When potassium iron tantalum oxide (KFeTa₂O₆) (Fm3̄m, cubic) is calculated with MACE-MPA-0 (machine-learned potential) (remark: not the ground state; without LO-TO splitting), the highest phonon wavenumber at q = 0 (without LO–TO splitting) is 855 cm⁻¹.
When magnesium niobium carbide (MgNb₂C) (R3m, rhombohedral) is calculated with SevenNet-0 (machine-learned potential) (remark: without LO-TO splitting), the highest phonon wavenumber at q = 0 (without LO–TO splitting) is 614 cm⁻¹.
When titanium nickel silicide (TiNiSi₃) (Cmmm, orthorhombic) is calculated with DFT (PBEsol) (remark: without LO-TO splitting), the highest phonon wavenumber at q = 0 (without LO–TO splitting) is 544 cm⁻¹.
When intermetallic Nb₃WMo₄ (P4/mmm, tetragonal) is calculated with MACE-MPA-0 (machine-learned potential) (remark: without LO-TO splitting), the highest phonon wavenumber at q = 0 (without LO–TO splitting) is 257 cm⁻¹.
When Fe4CuAl5 (P4/mmm) is calculated with EAM (force field) (remark: without LO-TO splitting), the highest phonon wavenumber at q = 0 (without LO–TO splitting) is 274 cm⁻¹.
When Ba7Al3O2 (Cmmm) is calculated with r2SCAN meta-GGA (remark: without LO-TO splitting), the highest phonon wavenumber at q = 0 (without LO–TO splitting) is 260 cm⁻¹.
We ran DFT (PBEsol) on indium gallium aluminum phosphide (InGa₂Al₃P₆) (P3m1, trigonal) (remark: without LO-TO splitting) and found that its highest phonon wavenumber at q = 0 (without LO–TO splitting) is 461 cm⁻¹.
When C10H2CuF12O4 (P-1) (at 2 GPa) is calculated with r2SCAN+D3(BJ) (remark: without LO-TO splitting), the highest phonon wavenumber at q = 0 (without LO–TO splitting) is 3306 cm⁻¹.
We ran DFT (PBEsol) on niobium germanide (Nb₂Ge) (I4/mmm, tetragonal) (remark: without LO-TO splitting) and found that its highest phonon wavenumber at q = 0 (without LO–TO splitting) is 216 cm⁻¹.
We ran DFT (PBEsol) on intermetallic Ti₂FePd₉ (P4/mmm, tetragonal) (remark: without LO-TO splitting) and found that its highest phonon wavenumber at q = 0 (without LO–TO splitting) is 245 cm⁻¹.
We ran PET-OMat-S (machine-learned potential) on ZnCd3Te4 (Pm-3m) (remark: without LO-TO splitting) and found that its highest phonon wavenumber at q = 0 (without LO–TO splitting) is 118 cm⁻¹.
We ran DFT (PBEsol) on rorisite (CaClF) (P4/nmm, tetragonal) (-2.4% biaxial strain in the (001) plane) (remark: without LO-TO splitting) and found that its highest phonon wavenumber at q = 0 (without LO–TO splitting) is 355 cm⁻¹.
When C₂Ge₂Sn (C2/m, monoclinic) is calculated with PET-OMAD-S (machine-learned potential) (remark: doubtful: it relaxed to a cell whose proportions differ from the given one's by over 8%; without LO-TO splitting), the highest phonon wavenumber at q = 0 (without LO–TO splitting) is 1078 cm⁻¹.
We ran SevenNet-l3i5 (machine-learned potential) on Na3RuF7 (Cm) (remark: without LO-TO splitting) and found that its highest phonon wavenumber at q = 0 (without LO–TO splitting) is 563 cm⁻¹.
We ran DFT (PBEsol) on CdMnSi (P4/nmm) (remark: not the ground state; without LO-TO splitting) and found that its highest phonon wavenumber at q = 0 (without LO–TO splitting) is 355 cm⁻¹.
When indium gallium aluminum phosphide (InGa₂Al₂P₅) (I4̄m2, tetragonal) is calculated with PET-OMat-S (machine-learned potential) (remark: without LO-TO splitting), the highest phonon wavenumber at q = 0 (without LO–TO splitting) is 443 cm⁻¹.